| crystal | symmetry | system | method | remark | result |
|---|---|---|---|---|---|
| GeSe | - | ultrathin sheet, uniaxially strained in-plane by -1.6%, normal to a shortest lattice vector | PET-OMAD-S (machine-learned potential) | - | strain energy 1.451 meV/atom; 2D uniaxial stress σ (positive in tension) -0.534 N/m |
| B1 TaC | - | -1% [111] uniaxial strain | PET-OMat-S (machine-learned potential) | - | strain energy 1.158 meV/atom; uniaxial stress (tension positive) -3.473 GPa |
| orthorhombic ordered IrGe0.5Si0.5 | Pmn21 | -2% [100] uniaxial strain | PET-OMAD-S (machine-learned potential) | - | strain energy 0.452 meV/atom; uniaxial stress (tension positive) -0.241 GPa |
| orthorhombic ordered PbZr0.5Ti0.5O3 | Pmm2 | -1.5% (001) biaxial strain | GGA-PBE | - | strain energy 1.858 meV/atom; mean biaxial stress (tension positive) -1.266 GPa |
| chalcopyrite BeSiN2 | - | +1.6% [001] uniaxial strain | MACE-MPA-0 (machine-learned potential) | - | strain energy 2.065 meV/atom; uniaxial stress (tension positive) 4.939 GPa |
| monoclinic Ni3Sn4 | C2/m | +1.5% (001) biaxial strain | SevenNet-0 (machine-learned potential) | - | strain energy 2.372 meV/atom; mean biaxial stress (tension positive) 1.404 GPa |
| orthorhombic Si2N2O | Cmc21 | +2% [010] uniaxial strain | GGA-PBE | - | strain energy 3.226 meV/atom; uniaxial stress (tension positive) 4.461 GPa |
| orthorhombic Ni6AuCu2Sn3 | Immm | under biaxial strain of +2% in the (100) plane, other dimensions fixed | MACE-MPA-0 (machine-learned potential) | - | strain energy 10.68 meV/atom; mean biaxial stress (tension positive) 5.795 GPa |
| rhombohedral BaTiO3 | R3m | -3% biaxial strain in the (0001) plane | rigid-ion Morse (force field) | doubtful | strain energy 29.62 meV/atom; mean biaxial stress (tension positive) -13.05 GPa |
| orthorhombic Pd3Cu | Cmmm | +0.8% (001) biaxial strain | GGA-PBEsol | doubtful | strain energy 1.596 meV/atom |
| Al2PAs | R3m | +1.5% uniaxial strain along [0001] | GFN1-xTB (tight binding) | - | strain energy 1.655 meV/atom; uniaxial stress (tension positive) 1.644 GPa |
| RbC8 | Fddd | -2.25% uniaxial strain along [010] | GGA-PBE | - | strain energy 12.35 meV/atom; uniaxial stress (tension positive) -13.05 GPa |
| monoclinic ordered Ga0.875Al0.125P0.375As0.625 | Cm | under biaxial strain of +1.6% in the (001) plane, other dimensions fixed | PET-OMAD-S+D3(BJ) (machine-learned potential) | - | strain energy 5.785 meV/atom; mean biaxial stress (tension positive) 2.643 GPa |
| rhombohedral MgSiO3 | R32 | ε = +2.4% along [1-100], all other strain components zero | rigid-ion Morse (force field) | - | strain energy 5.087 meV/atom; uniaxial stress (tension positive) 7.153 GPa |
| hexagonal Na2LiSbO4 | P-6m2 | -1% (0001) biaxial strain | GGA-PBEsol | - | strain energy 1.746 meV/atom; mean biaxial stress (tension positive) -1.975 GPa |
| GaAlO3 | R32 | +4.5% shear strain between [11-20] and [1-100] | PET-OMat-S (machine-learned potential) | - | strain energy 7.265 meV/atom; shear stress σs 5.457 GPa |